Benchmark for U6Co (I4/mcm)

Band gap
- experiment: 0 eV (D2_c, a metal, no gap)
- calculated, r2SCAN meta-GGA: 0.00 eV

Density
- experiment: 17.7 g/cm³
- calculated, r2SCAN meta-GGA: 18.32 g/cm³